Simulation summary

When orthorhombic intermetallic La2InBi (space group #63) is calculated with r²SCAN+rVV10, the mean Bader atomic volume of lanthanum is 26.6 Å^3, the mean Bader atomic volume of indium is 38.8 Å^3 and the mean Bader atomic volume of bismuth is 48.1 Å^3. We ran r2SCAN on monoclinic Cs4Pa3Si4O17 (space group #12) and found that its mean Bader atomic volume of cesium is 36.4 Å^3, its mean Bader atomic volume of protactinium is 16.6 Å^3, its mean Bader atomic volume of silicon is 2.8 Å^3 and its mean Bader atomic volume of oxygen is 17.5 Å^3. When tetragonal intermetallic TaCoAu2 (space group #99) is calculated with r2SCAN, the mean Bader atomic volume of tantalum is 13.8 Å^3, the mean Bader atomic volume of cobalt is 12.5 Å^3 and the mean Bader atomic volume of gold is 18.8 Å^3. We ran r2SCAN on Fe4Co2GeSi (space group P-4m2) and found that its mean Bader atomic volume of iron is 10.5 Å^3, its mean Bader atomic volume of cobalt is 11.1 Å^3, its mean Bader atomic volume of germanium is 13.2 Å^3 and its mean Bader atomic volume of silicon is 11.9 Å^3. When Sr2WMoO6 (space group P21/c) is calculated with r²SCAN+U, the mean Bader atomic volume of strontium is 15.9 Å^3, the mean Bader atomic volume of tungsten is 9.5 Å^3, the mean Bader atomic volume of molybdenum is 11.8 Å^3 and the mean Bader atomic volume of oxygen is 12.8 Å^3. When Zn3In2Ga4 (space group Fmmm) is calculated with r2SCAN, the mean Bader atomic volume of zinc is 16.8 Å^3, the mean Bader atomic volume of indium is 23.1 Å^3 and the mean Bader atomic volume of gallium is 18.9 Å^3. When orthorhombic Y3ScS6 (yttrium scandium sulfide) (space group #58) is calculated with r2SCAN, the mean Bader atomic volume of yttrium is 14.3 Å^3, the mean Bader atomic volume of scandium is 9.9 Å^3 and the mean Bader atomic volume of sulfur is 26.2 Å^3. When LaCuSnS3 (space group Pnma) is calculated with r2SCAN, the mean Bader atomic volume of lanthanum is 21.1 Å^3, the mean Bader atomic volume of copper is 13.1 Å^3, the mean Bader atomic volume of tin is 22.5 Å^3 and the mean Bader atomic volume of sulfur is 25.6 Å^3. When rhombohedral Mg2In3TiS8 (magnesium indium titanium sulfide) (space group #166) is calculated with r2SCAN, the mean Bader atomic volume of magnesium is 6.6 Å^3, the mean Bader atomic volume of indium is 14.9 Å^3, the mean Bader atomic volume of titanium is 10.1 Å^3 and the mean Bader atomic volume of sulfur is 29.9 Å^3. When cubic Mg2Rh6C (magnesium rhodium carbide) (space group #225) is calculated with r2SCAN, the mean Bader atomic volume of magnesium is 5.1 Å^3, the mean Bader atomic volume of rhodium is 17.4 Å^3 and the mean Bader atomic volume of carbon is 6.8 Å^3. When La2Pt4In3Si (space group P-4m2) is calculated with r2SCAN, the mean Bader atomic volume of lanthanum is 22.7 Å^3, the mean Bader atomic volume of platinum is 25.6 Å^3, the mean Bader atomic volume of indium is 18.1 Å^3 and the mean Bader atomic volume of silicon is 16.6 Å^3. We ran r²SCAN+rVV10 on monoclinic Pb2MgO2Cl2 (space group #12) and found that its mean Bader atomic volume of lead is 24.3 Å^3, its mean Bader atomic volume of magnesium is 5.2 Å^3, its mean Bader atomic volume of oxygen is 14.0 Å^3 and its mean Bader atomic volume of chlorine is 29.3 Å^3. When rhombohedral intermetallic Pt3AuSn6 (space group #166) is calculated with r2SCAN, the mean Bader atomic volume of platinum is 24.0 Å^3, the mean Bader atomic volume of gold is 24.4 Å^3 and the mean Bader atomic volume of tin is 21.1 Å^3. When orthorhombic Ba3Sn2O7 (barium tin oxide) (space group #65) is calculated with r²SCAN+rVV10, the mean Bader atomic volume of barium is 22.9 Å^3, the mean Bader atomic volume of tin is 9.4 Å^3 and the mean Bader atomic volume of oxygen is 13.8 Å^3. We ran r2SCAN on trigonal intermetallic Ca2Au6In (space group #164) and found that its mean Bader atomic volume of calcium is 13.9 Å^3, its mean Bader atomic volume of gold is 24.6 Å^3 and its mean Bader atomic volume of indium is 18.1 Å^3. We ran r2SCAN on hexagonal intermetallic ScPtZn4 (space group #191) and found that its mean Bader atomic volume of scandium is 10.9 Å^3, its mean Bader atomic volume of platinum is 21.9 Å^3 and its mean Bader atomic volume of zinc is 14.6 Å^3.